Calculated properties

H at the Σ5(001) twist GB in fcc Ir (solute in interstitial positions, 2.71 per nm² of boundary area) was studied in r²SCAN, where its minimum H-Ir distance equals 1.86 Å, its Bader charge q_B of the H impurity equals -0.11 e and its expansion normal to the boundary relative to the clean boundary equals 0.05 Å.

The reaction Al* + F* + SiH4(g) → AlH* + SiH3F(g) at a top Al atom (originally bonded to 6 F) on six-coordinate site of α-AlF3(01-12) (in-plane supercell area: 1.92 nm2) was studied in ωB97M-V//r2SCAN+rVV10 (remark: not checked against measurements), where its reaction energy of the ligand's uptake equals 0.75 eV.

A Si atom (bonded to 3 Si at 2.35 to 2.37 Å and 1 Ge at 2.39 Å; 3.9 Å from the defect's centre; 7.3 Å into the Si0.75Ge0.25 from the Si0.75Ge0.25/SiO2 interface at the channel's upper face) at a Si vacancy (charge 0; spin moment 2 μB; 7.3 Å into the Si0.75Ge0.25 from the Si0.75Ge0.25/SiO2 interface at the channel's upper face) in a stack of HfO2/SiO2/Si0.75Ge0.25(001) (channel strained to Si) was studied in HSE06 ΔSCF (remark: atoms' shifts narrowly missed their lab check; one small model of the interface; the alloy is an ordered stand-in; the mean of any spin-split line; the frozen core made Si's shifts 12% too large in test molecules), where its Si 2p core-level shift (CLS) referenced to the same atom in the defect-free cell equals -0.12 eV.

the reaction MoCl4* → MoCl3* + Cl* on Si-terminated tetragonal MoSi2(112) precovered with 5.6 I per nm² (1.24 nm² cell) was studied in harmonic transition-state theory on rev-vdW-DF2 (remark: this method missed its lab check on clean surfaces' barriers; the barrier may be too high, as the path starts above the reactants' lowest state; the saddle has no imaginary mode on a rigid slab; the surface itself rearranges; the layer rearranges into a higher form than its reference, and a lower one may exist; the search may have missed a lower arrangement of the layer; may be too fast, as any rise to the separated fragments isn't counted), where its log10 of the reactive uptake coefficient at 300 °C, excluding site blocking by the layer equals -7.5.

Within HSE06, B on Si's site next to N on O's site in Si2N2O [Cmc21] (in its lowest form at each charge) (remark: the supercell may bias an open shell's anisotropy; not checked against measurements) is found to have a ΔE_f (q = 0) at a hydrostatic volume change ΔV/V_0 = -1.5% of -77 meV, a ΔE_f (q = 0) at a hydrostatic volume change ΔV/V_0 = +1.5% of 84 meV, a formation energy at -2% (001) biaxial strain relative to the unstrained crystal, q = 0 of -144 meV, a formation energy at +2% (001) biaxial strain relative to the unstrained crystal, q = 0 of 167 meV, a formation energy relative to the unstrained crystal at -1% strain under [100] uniaxial stress, defect charge 0 of -32 meV and a formation energy relative to the unstrained crystal at +1% strain under [100] uniaxial stress, defect charge 0 of 28 meV.

Within optB88-vdW//rev-vdW-DF2, the reaction Al(CH3CH(CH2)CH3)2* → Al(CH3CH(CH2)CH3)* + CH3CH(CH2)CH3* on Al-terminated D023-ZrAl3(110) (remark: this method puts whole depositions too far uphill) is found to have a reaction energy at infinite separation of the adsorbed species of -0.08 eV.

B on Si's site next to Si on N's site in β-Si3N4 [P63/m] (charge +1, spin 1/2, on the N site with 3 Si at a mean 1.73 Å, about C1 symmetry, nucleus: Si with 4 N at 1.71 to 1.86 Å, 2.83 Å from the atom with the most spin) was studied in DD-PBE0 on HSE06 geometries (remark: the isotropic part lacks core polarization), where its isotropic ²⁹Si hyperfine parameter A_iso equals -15.8 MHz and its anisotropic ²⁹Si hyperfine constant b (A∥ = a + 2b) equals -1.28 MHz.

Zn on Ti's site in tetragonal SrTiO3 [I4/mcm] (net spin 0 μB at charge 0 and 1 μB at charge -1) was studied in HISS (remark: one charge is never the lowest (negative U); depends on the cell's size; may include a distortion of the host itself), where its generalised configuration coordinate offset ΔQ between the 0 and -1 charge states equals 5.78 amu^½ Å and its max. atomic displacement, 0/-1 equals 1.13 Å.

Within rev-vdW-DF2//r2SCAN+rVV10, the etch step H2O2(g) → H2O (near the surface, with no covalent bond to it) + O (on the site's neighbour Ge and a further Ge), with the surface's Ge-Ge parted (the first reaction of H2O2 near the Si-Ge back bond of (*Ge)(*GeH)(*Si)SiH) on dimerized Si0.5Ge0.5(100)-(2×1) with all dimer atoms singly capped by hydrogen (near the site: one Ge that starts bonded to Si at 2.40, Ge at 2.43, Ge at 2.45 and Ge at 2.45 Å, 1.22 nm² cell) (remark: not checked against measurements; one random arrangement of the alloy) is found to have a reactant adsorption energy (negative if bound) of -0.30 eV.

The band of the symmetric W-F stretch of F bonded to W (one mode per cell) at the reacting site after the step O-SiMe3* + WF6 → O-WF5* + SiMe3F (earlier: SiMe3(NMe2) binds at O-H and loses NMe2 as HNMe2) on α-cristobalite SiO2(101) with 4.9 single silanols per nm² (1.6 nm² cell) was studied in rev-vdW-DF2 (remark: such values missed their lab check in r2SCAN+rVV10; the product may have lower forms; less sure, as it couples to atoms that were held), where its harmonic frequency ω equals 701 1/cm.

A complex of a C self-interstitial and S on the C site in 4H-SiC (at a hexagonal (h) C lattice site, total spin moment 0 μB in the +2 charge state and 1 μB in the +1 charge state) was studied in HISS (remark: it has rearranged away from the named sites; the pair isn't bound at some charges; other motions may carry the capture; the carrier changes its orbital on the way; such barriers missed their lab check, and real ones can be far lower), where its non-radiative electron-capture barrier by Marcus theory, starting from charge state +2 equals 0.58 eV.

Within RPBE, Pb/Fe(100) (single adatom) is found to have a d_TS(ad–Fe), shortest, lowest-barrier hop of 2.72 Å, a vertical distance above the clean surface's outermost atom at the saddle of the minimum-barrier hop of 2.42 Å, a QTAIM (Bader) charge at the saddle point of the lowest-barrier hop of 0.03 e and an abs(m_s) of the adatom from Hirshfeld partitioning, saddle point of the lowest-barrier hop of 0.54 μ_B.

Cleavage on the (10-10) plane of Ti2AlC [P63/mmc] (MAX-phase structure, a corrugated cut whose sides interlock by 0.88 Å, with Al outermost on both sides) was studied in PBEsol on rescaled r2SCAN geometries (remark: not checked against measurements; may be of another magnetic state; this cut was chosen for its relaxed work, and a flat one may break fewer bonds), where its unrelaxed cleavage energy (total for both faces) equals 4.66 J/m^2 and its maximum traction under rigid separation (estimated at the r2SCAN peak-traction opening) equals 32.1 GPa.

Within RPBE//r2SCAN+rVV10, the reaction Y* + TaF5(g) → [1 Ta in Y's place, with 2 F adsorbed]* + YF3(g) at a top Y atom (originally bonded to 5 O) on bare bixbyite Y2O3(111) (1.94 nm² cell) (remark: not checked against measurements) is found to have a ΔE_conv of -2.76 eV.

Interstitial Cu at the P core of the 30° Shockley partial in cubic BP [No. 216] (Burgers vector 1/6⟨112⟩, line along ⟨110⟩, glide plane (111), core structure: glide set, with its core atoms paired along the line, one defect per 12.8 Å of line) was studied in HSE06 on r2SCAN geometries (remark: not checked against measurements), where its most stable charge state at the dislocation core with the Fermi level at mid-gap equals -1 e and its most stable charge state in the bulk with the Fermi level at mid-gap equals 1 e.

Nb on the Ge site in rutile GeO2 [No. 136] (net spin moment: 0 μB for charge +1, 1 μB for charge 0) was studied in r²SCAN (remark: this method missed its lab check), where its (+/0) donor level above the valence band equals 2.11 eV and its (+/0) donor level below the conduction band equals 0.39 eV.

the RuO2/o-Hf0.5Zr0.5O2/RuO2 stack in short circuit ((001)-oriented Pca2_1 film, O-terminated (100) electrodes) (8 cation planes thick, ordered alloy, rutile RuO2 strained to fit the film, abrupt single-domain model, polarization counted from cubic fluorite, with 1/2 O removed and 1/2 F added for each outermost cation at its top interface, polarized toward the top interface) was studied in RPBE on r2SCAN+rVV10 geometries (remark: the same calculation in HSE06 missed its lab check; an electrode reconstructed), where its electron barrier height for polarization directed away from the interface equals 3.23 eV, its electron Schottky barrier height with polarization pointing toward the interface equals 1.96 eV, its Schottky barrier for holes Φ_Bp (P away from the contact) equals 0.91 eV and its hole barrier height for polarization directed toward the interface equals 2.18 eV.

A complex of Nb on the Zr site and Cl on the O site in monoclinic ZrO2 [No. 14] (charge +1, spin 1/2, on the O site with 3 Zr at a mean 2.09 Å, about C1 symmetry, nucleus: Zr with 7 O at 2.04 to 2.26 Å, 3.35 Å from the atom with the most spin) was studied in DD-PBE0 on HSE06 geometries (remark: hardly checked against measurements for such a metal; the isotropic part is numerically unsure by about 3 MHz; the isotropic part lacks core polarization), where its isotropic hyperfine parameter a for zirconium-91 equals -12.0 MHz.

a free-standing (001) film of 6 cation layers cut from monoclinic (P21/c) HfO2 (2×1 cell, bare, doped with 1 Y for Hf and 1 interstitial H per 53 Å² cell, dopants in the middle layers) was studied in r2SCAN on r2SCAN+rVV10 geometries (remark: not checked against measurements), where its energy of solution with bixbyite Y2O3 and H2O as reactants and monoclinic HfO2 as product equals 0.354 eV per Y and its absolute difference in vacuum-level step between the doped and undoped films equals 0.28 eV.

Within rev-vdW-DF2, an ordered monolayer of the alkene C10H20 (C-H* + R-CH=CH2 → C-CH2CH2R*, R = octyl) on fully H-terminated diamond (111), i.e. one H atop each top-layer C (surface density 4.56 molecules per nm², 1 in each cell) (remark: this kind of calculation missed its lab check) is found to have a height of the monolayer's topmost atom above that of the uncoated surface, excluding hydrogen atoms of 10.8 Å.

rutile TiO2 with 2 Sc for Ti and 1 O vacancy in 8 formula units (lowest arrangement found, (101) film clamped to the lattice of RuO2, space group P1, the ideal rutile cell's axes) was studied in LDA (remark: not checked against measurements; the film keeps a shear from its dopants' order; undoped rutile TiO2 comes out much too soft; includes local shifts around the defects), where its ionic polarisation using formal charges equals 6.1 μC cm⁻².

the bimolecular gas-phase abstraction step GeH3 + GeCl4 → GeH3Cl + GeCl3 was studied in PBE0-D3(BJ)//ωB97X-D3(BJ) (remark: the same calculation in ωB97M-V missed its lab check on activation energies), where its H(TS) − H(separated reactants) at 298 K on the doublet (S = 1/2) surface equals 11.5 kJ/mol.

Within GGA-PBEsol, randomly placed Al atoms on Nb sites in cubic Nb3Al [No. 223] (concentration 8% on the niobium sublattice, 6.2 per 100 sites overall) is found to have a DOS at E_F of 1.1 states/(eV atom).

C replacing one Si atom in the outermost atomic layer of the Si-terminated (112) surface of tetragonal WSi2 (relaxed C position: off-site) was studied in rev-vdW-DF2, where its distance from the carbon atom to its nearest tungsten neighbor equals 2.36 Å.

Within CCSD(T)//ωB97X-D3(BJ), the gas-phase ion-pair formation e⁻ + InCl(OtBu) → In(OtBu)⁺ + Cl⁻ + e⁻ (remark: not checked against measurements) is found to have a thermodynamic threshold (T = 0 K) of 6.73 eV.

an O vacancy near the interface of orthorhombic HfO2(100) on amorphous SiO2 (1.8 Å into the orthorhombic HfO2 from interface 1, total charge 0, reaction: the O vacancy + H2 → 2 H on its cations) was studied in r2SCAN+rVV10 (remark: one path at one site in one model; an end point may not be fully relaxed; the path dips below its end; not checked against measurements), where its final-state energy relative to the isolated neutral site and gas-phase H2 equals -1.23 eV.

the transition state of the gas-phase ligand exchange Ir(hfac)(CO)2 + BH3 → IrH(CO)2 + BH2OC(CF3)(CHC(CF3)(O)) (singlet path, step 1 of 2; hfac: hexafluoroacetylacetonate) was studied in ωB97X-D3(BJ), where its B-O internuclear distance for the bond formed in going from reactants to products equals 1.78 Å and its boron-oxygen bond order from Mayer analysis for the bond that the reaction forms equals 0.38.

B hopping between interstitial positions in trigonal Ta2N [No. 162] (ground state B_N with the N atom pushed out, fast direction lying in (001), p(B2H6) = p(H2) = 1 bar, infinite dilution, compound formation suppressed) was studied in RPBE + harmonic transition-state theory on rescaled r2SCAN geometries and vibrations (remark: not checked against measurements; the lowest interstitial has a host atom off its site, which may take a high barrier to reach; in the undisturbed crystal it would dissolve less, bind to vacancies more strongly and perhaps move faster; reaching this path from the most stable site may cost more; beyond the dilute limit, so only a formal value), where its log₁₀[Φ/(atoms m⁻¹ s⁻¹)] at 100 °C equals -13.1, its log₁₀[Φ/(atoms m⁻¹ s⁻¹)] at 400 °C equals 4.9 and its log₁₀[Φ/(atoms m⁻¹ s⁻¹)] at 800 °C equals 13.3.

Within RPBE//rev-vdW-DF2, the reaction Ru(cymene)(tmm)* → Ru(cyclo[C(CH(CH3)2)CHCHC(CH2)CHCH])(tmm)* + H* on Ru(0001) precovered with 7.5 O per nm² (1.59 nm² cell, cymene: p-cymene, tmm: trimethylenemethane) (remark: the barrier may be too high, as the path starts above the reactants' lowest state; the reactant is unbound in this method, so this means little) is found to have an energy barrier for the surface reaction from the adsorbed initial state of 1.72 eV.

Within HSE06, Ni on the Al site in w-AlN (charge state -1, 2 unpaired electrons) (remark: from a small supercell, whose images affect the defect strongly; the force constants are rough) is found to have an on-site spring constant k_min of nickel in the most compliant direction of 10.9 eV/Å², a middle eigenvalue of the on-site force-constant matrix of Ni of 12.9 eV/Å² and an on-site force constant of Ni along the stiffest direction of 13.1 eV/Å².

non-centrosymmetric orthorhombic Pca21 Hf0.5Zr0.5O2 co-substituted with N on 3.12% of the anion positions and F on 3.12% of the anion positions (fully relaxed, single Hf16Zr16O60N2F2 SQS) was studied in GGA-PBEsol (remark: not checked against measurements), where its K_VRH equals 217 GPa and its G_VRH equals 107 GPa.

hydrogen diffusion in bulk body-centered cubic tungsten was studied in RPBE (remark: the same calculation in r2SCAN missed its lab check), where its migration barrier of interstitial H equals 0.20 eV.